First-principles data

r²SCAN+rVV10 run on CsMg4P3 (R-3m) finished: crystallographic density Dx = 2.71 g/cc, energy above the lowest-energy combination of other phases = 34 meV/atom, cohesive energy = 3.11 eV per atom
r²SCAN run on Zr5Pb3Sn (P63/mcm), (11-20) surface finished: work function φ = 3.92 eV
r²SCANh run on Be16Si16BiAs15P16 (P1) finished: calculated electronic band gap Eg with SOC included = 1.54 eV, crystallographic density Dx = 3.51 g/cc, energy above the lowest-energy combination of other phases = 22 meV/atom
r²SCAN run on LiPd7 (Fm-3m), (111) surface (remark: on the LiPd3 side of (111), next to Pd) finished: ΔE‡_diss(H2S*, r²SCAN) = 0.02 eV, r2SCAN final-state (FS) energy of H2S split into neighbouring adsorbates = -1.91 eV, r²SCAN transition state energy for dissociative chemisorption of H2S = -0.795 eV
r²SCAN run on LaCu5Sn (Pnma), (110) surface finished: E_surf = 1.26 J/m²
r²SCAN+rVV10 run on YMnSi2 (Cmcm) finished: calculated bandgap energy = 0.00 eV
DD-RSH-CAM with spin-orbit coupling run on Zn2SiO4 phase IV finished: calculated DD-RSH-CAM Eg(min. direct) − Eg(fundamental) = 0.00 eV
r²SCAN+D4 run on NbWS4 (Pm) finished: calculated bandgap energy = 0.00 eV
r²SCAN run on PdCu2 (I4/mmm) finished: shear elastic modulus = 44 GPa, modulus of elasticity = 123 GPa
the study of a defect (r²SCAN+rVV10, against HSE06's band edges) run on BiSbTe3 (R3m), point defect N_i finished: ΔHf of the defect at EF = E_VBM + Eg/2 in its most favorable growth limit = 3.08 eV, formation energy of the interstitial with the Fermi level at midgap, referenced to the pure element = 2.05 eV
r²SCAN run on L12 Pd3Au (remark: the magnetic order is undecided) finished: net magnetic moment μ = 0.19 μ_B/atom
r²SCAN+U (on a learned potential's structures, which DFT didn't relax again where its forces were small, with any size correction from that potential's own relaxations) run on Ba2CoF6 (I4/mmm) finished: 3D percolation barrier for vacancy-mediated F migration = 0.931 eV
r²SCAN run on Lu17Al6VO36 (P1), (1-10) surface (remark: may be polar) finished: E_surf = 1.64 J/m²
HSE06 run on KNbWO6 (Ima2) finished: calculated smallest valence-to-conduction band separation at the same k-point = 4.68 eV
r²SCAN run on Cu3Au-type Mn3Ge finished: volume per atom = 13.9 Å³/atom
r²SCAN run on ZnAl2GeN4 (Pmn21) finished: hydrogenic donor binding energy = 50.8 meV, orbit radius of a donor electron in the hydrogenic model = 15.8 Å, static permittivity εs in the screened Coulomb potential of a point charge = 8.9
HSE06 run on RbPO2NH (R-3) finished: calculated smallest valence-to-conduction band separation at the same k-point = 6.96 eV
r²SCAN+rVV10 run on Sc2OsZn (Fm-3m), (111) surface finished: E_surf = 1.86 J/m²
r²SCAN+U+rVV10 run on Pb5Zr5O14 (P1), (110) surface (remark: perhaps lowered by a distortion) finished: E_surf = 1.07 J/m²
HSE06 run on BiGaO3 (R3c) finished: calculated smallest valence-to-conduction band separation at the same k-point = 4.46 eV, calculated electronic band gap Eg with SOC included = 3.84 eV
HSE06 run on Gd7LuNi8O16 (P-1) finished: net magnetic moment μ = 0.28 μ_B/atom
r²SCAN run on LaMo6Se8 (R-3), (01-12) surface finished: E_surf = 0.56 J/m²
r²SCAN run on Zr2PS (R3m) finished: net magnetic moment μ = 0.00 μ_B/atom
HSE06+D3 run on Pb24O23S (Amm2) finished: calculated bandgap energy = 1.86 eV